## hydroxylated α-cristobalite SiO2(101) (single silanols, 4.9 OH/nm²), band of the rock of CH3 bonded to C (mixed with the skeletal bend at CH bonded to two C and O; the 5th highest in wavenumber of 5 such; 2 modes per cell) at the reacting site after the step O-H* + Hf(OiPr)4 → O-Hf(OiPr)3* + iPrOH, 1.6 nm² cell
r2SCAN+rVV10 results
remark: such values missed their lab check in r2SCAN+rVV10; the product may have lower forms; less sure, as it couples to atoms that were held
ν̃_harm of the band's lowest-wavenumber component: 412 cm⁻¹
harmonic wavenumber of the highest mode in the band: 418 cm⁻¹